Calculations on substitutional C on the B site (C_{B}) in In2Ru2LaB (space group P4/mmm) (1 in 4) with DFT (PBEsol) yield a mean density of states in a window of roughly ±0.4 eV centred on EF of 0.418 states/eV per atom.
Calculations on Li substituting for Cu in CeMn4Cu3O12 (space group Im-3) (1 in 6) with DFT (r2SCAN) yield a mean density of states in a window of roughly ±0.4 eV centred on EF of 0.400 states/eV per atom, a spin polarization near the Fermi level of 1.90 %, a cell spin magnetic moment of 30.44 Bohr magnetons and a highest spin magnetic moment among all atomic sites of 3.071 Bohr magnetons.
With DFT (PBEsol), we obtain for Ru2WNbO8 (space group Pmmm) a mean density of states in a window of roughly ±0.4 eV centred on EF of 0.571 states/eV per atom.
Calculations on WTa7 (space group P-4m2) with MS-B86bl yield a mean density of states in a window of roughly ±0.4 eV centred on EF of 1.045 states/eV per atom and a ΔE_mix vs. Pm-3n W and Pm-3n Ta of 6.525 meV/atom.
Calculations on Sn2Ni4Ca (space group I4/mcm) with r2SCAN+rVV10+SOC yield a mean density of states in a window of roughly ±0.4 eV centred on EF of 0.655 states/eV per atom.
Calculations on substitutional K on the Ba site (K_{Ba}) in Ag6BaP2 (space group P4/mmm) (1 in 4) with r2SCAN+SOC yield a mean density of states in a window of roughly ±0.4 eV centred on EF of 0.292 states/eV per atom.
Calculations on Cu3Co3Fe2 (space group P-4m2) with DFT (LDA) yield a mean density of states in a window of roughly ±0.4 eV centred on EF of 0.848 states/eV per atom, a spin polarization near the Fermi level of -51.40 % and a highest spin magnetic moment among all atomic sites of 2.545 Bohr magnetons.
Calculations on ScZn2Ga (space group P4/mmm) with DFT (r2SCAN) yield a mean density of states in a window of roughly ±0.4 eV centred on EF of 0.504 states/eV per atom.